Computed values

Task: estimate the evGW0 from r2SCAN result for Zn2Al2S5 [C2, No. 5].
Answer: lowest direct quasiparticle bandgap at the evGW₀ level 4.83 eV